compound  space group  functional  result
triclinic Ti9Fe5O26  No. 2  r²SCAN+U  theoretical density 4.48 g cm⁻³; formation energy with respect to competing phases 46 meV atom⁻¹
tetragonal Ga2Fe2Lu  No. 139  r2SCAN meta-GGA  theoretical density 8.82 g cm⁻³; cohesive energy 4.16 eV per atom; density of states at the Fermi level 0.581 per eV per atom
monoclinic CoAgF5  No. 15  r²SCAN+U  theoretical density 4.55 g cm⁻³; formation energy with respect to competing phases 5 meV atom⁻¹
monoclinic WThZnO6  No. 8  r2SCAN meta-GGA  theoretical density 7.80 g cm⁻³; formation energy with respect to competing phases 101 meV atom⁻¹; cohesive energy 6.33 eV per atom
tetragonal TiCu2Cs2S4  No. 132  DFT (PBE)  theoretical density 4.14 g cm⁻³; formation energy with respect to competing phases -54 meV atom⁻¹; cohesive energy 3.97 eV per atom
tetragonal Co4Tl3F13  No. 139  r2SCAN meta-GGA  theoretical density 6.82 g cm⁻³; formation energy with respect to competing phases 72 meV atom⁻¹; cohesive energy 3.92 eV per atom
tetragonal Bi2DyO4Cl  No. 123  r²SCAN+rVV10  theoretical density 8.59 g cm⁻³; formation energy with respect to competing phases -87 meV atom⁻¹
tetragonal AlCuNa2P2  No. 115  r²SCAN+rVV10  theoretical density 3.13 g cm⁻³; cohesive energy 3.43 eV per atom
cubic Pd7Sb  No. 225  r2SCAN meta-GGA  theoretical density 11.59 g cm⁻³; formation energy with respect to competing phases 11 meV atom⁻¹; cohesive energy 4.14 eV per atom; density of states at the Fermi level 1.22 per eV per atom
monoclinic CaLiSbO4  No. 10  r2SCAN meta-GGA  theoretical density 4.30 g cm⁻³; cohesive energy 4.73 eV per atom
trigonal Th2CS2  No. 164  r²SCAN+rVV10  theoretical density 7.20 g cm⁻³; formation energy with respect to competing phases 382 meV atom⁻¹; cohesive energy 6.66 eV per atom
orthorhombic BaFeO3H  No. 46  r²SCAN+rVV10  theoretical density 5.83 g cm⁻³; formation energy with respect to competing phases 86 meV atom⁻¹; cohesive energy 5.03 eV per atom